compound & case & functional & remark & Fermi contact term for ⁶⁹Ga [MHz] & ⁶⁹Ga anisotropic hyperfine parameter b (A∥ = a + 2b) [MHz] \\
\hline
GaN & aluminum–vacancy complex (Al_{Ga}–Vac_{Ga}), charge 0, spin 3/2, about Cs symmetry, nucleus: Ga with 4 N at 1.92 to 1.96 Å, 1.92 Å from the atom with the most spin, mean of 2 alike, the higher in isotropic coupling's size of 2 such & PBEsol on HSE06 geometries & the isotropic part lacks core polarization & -27.1 & -0.70 \\